DFT results

Crystal & Space group & Case & Method & Lowest ω_opt(Γ) (< 0 if imaginary) [1/cm] \\
\hline
YNbO₄ & P2/c & uniaxially strained by +2.4% along [100] & SOGGA & 145.2 \\